Simulation summary

HSE06+D3(BJ)//r²SCAN+rVV10 predicts that a 2-atom Cu cluster on bare Si0.5Ge0.5(100), with buckled dimers (p(2×2)) (lowest form found, unreacted with the surface) (remark: the same calculation in r2SCAN+rVV10 missed its lab check; the program warned about an electronic state) has a binding energy per atom against isolated adatoms (positive if bound) of 0.36 eV, an energy to detach one atom as an isolated adatom of 0.72 eV and a binding energy per atom against free atoms (positive if bound) of 2.91 eV.
DFT (r2SCAN) gives cubic RuAl (Pm-3m, no. 221) (in compression along [100], other stresses relaxed) (remark: the structure may change to another form before the highest stress; past the first instability in r2SCAN) a transverse strain (along [010], at 19.5% compressive strain) of 9.2 %, a transverse strain (along [010], at 20% compressive strain) of 9.8 %, a transverse strain (along [010], at 22% compressive strain) of 11.9 %, a transverse strain (along [010], at 24% compressive strain) of 13.9 %, a transverse strain (along [010], at 26% compressive strain) of 15.7 % and a transverse strain (along [010], at 28% compressive strain) of 17.2 %.
LAK on r²SCAN geometries predicts that an O atom (bonded to 2 In and 1 Ga at 1.83 to 2.10 Å) in low-density a-InGaZnO₄ (ρ = 5.24 g/cm³) (defect-free, quenched sample 8) (remark: such values missed their lab check; a learned potential made the glass) has a quadrupole coupling C_Q of ¹⁷O of 4.85 MHz.
harmonic transition-state theory on r²SCAN+rVV10//rev-vdW-DF2 predicts that the bond scission of adsorbed BHF₂ that gives BHF* and F* on molybdenum (110) (remark: the same calculation in rev-vdW-DF2 missed its lab check on barriers) has a log10 of the forward rate constant in s⁻¹ (200 °C) of 9.7, a log10 of the forward rate constant in s⁻¹ (300 °C) of 10.3, a log10 of the forward rate constant in s⁻¹ (400 °C) of 10.7, a log10 of the backward rate constant in s⁻¹ (300 °C, per site at unit coverages) of 6.5 and a log10 of the reaction probability per collision from the gas (300 °C) of 0.0.
hybrid DFT (HSE06) gives Cu on In's site with added H near the interface of amorphous Al2O3 on bixbyite In2O3(001) (3.7 Å into the bixbyite In2O3 from interface 1) (remark: one site in one model; not checked against measurements) a passivation reaction energy (negative if exothermic) exchanging atoms with H2 molecules (Fermi level at mid-gap of bixbyite In2O3) of -2.38 eV.
DFT (r2SCAN) gives LuAu3 (Pmmn) (r2SCAN structure, axes a < c < b) a ballistic conductance per area (across the (111) plane) of 0.525 ×10¹⁵ S/m².
optB88-vdW//r²SCAN+rVV10 gives the reaction HfCl4 → HfCl3* + Cl* at a full inhibitor layer of 1,2,4-triazole (bound by triazole → C2H3N3*; 2.7 per nm²), less one molecule per cell, on clean (110) facet of W (1.48 nm² cell) (remark: not checked against measurements) a reaction energy (from the separated reactants to the adsorbed products) of -2.87 eV.
r²SCAN+rVV10 predicts that the band of the Hf-Cl stretch of Cl bonded to Hf (the higher in wavenumber of 2 such; one mode per cell) at the reacting site after the step O-H* + HfCl4 → O-HfCl3* + HCl on germanium (100)-(2×1) surface with one OH group and one hydrogen atom per dimer and the groups lined up on one side of the row (1.3 nm² cell) (remark: the product may have lower forms) has a mean length of the stretching bonds of 2.329 Å, a Cartesian force constant between the bond's two atoms (along the bond) of 14.6 eV/Å² and a share of the named motion in the band of 78 %.
r²SCAN+rVV10 gives the reaction Hf-O + NH3 → Hf-NH2 + H-O of one molecule with one Hf-O bond in HfO₂ with an amorphous structure (at one 2.2 Å bond picked as typical, with the attacked Hf bonded to 6 O, and the leaving O to 4 Hf at angles of 99°, 102° and 105° to the bond, at the transition state) (remark: a learned potential made the glass; other bonds change too; the attacked bond doesn't fully break) a Bader charge of the attacked Hf of 2.63 e, a Bader charge of the leaving O of -1.35 e, a Bader charge of the molecule's N of -1.43 e and a Bader charge of the transferred H of 0.58 e.
rev-vdW-DF2 gives cyclic C(CH₂CH₃)(O)CHCHCHCH adsorbed on the Ru(0001) surface (remark: this method missed its lab check) a formation energy (against CH4(g), H2O(g) and H2(g)) of 5.37 eV.
rev-vdW-DF2 gives an ordered monolayer of the amine C6H7N (R-NH2 → RNH2*, R = phenyl) on clean alpha-Al₂O₃ (0001) (3.41 molecules per nm², 2 per cell) (remark: this kind of calculation missed its lab check; such changes were mostly too negative) a change in work function on coating (the step in the vacuum level, with no band bending) of -1.84 eV.
DFT (r2SCAN) predicts that polar orthorhombic (Pca21) Hf0.5Zr0.5O2 with Nd on 12.5% of the cation sites and compensating vacancies on 3.12% of the O sites (stress-free, one quasi-random Hf14Zr14Nd4O62 cell, uniform polarization reversal with oxygen crossing the cation planes, through Pbcm) (remark: the same calculation in r2SCAN+rVV10 missed its lab check; real films switch at far lower fields) has an intrinsic coercive field from the path's steepest slope (forward) of 20.0 MV/cm and an intrinsic coercive field from the path's steepest slope (backward) of 31.1 MV/cm.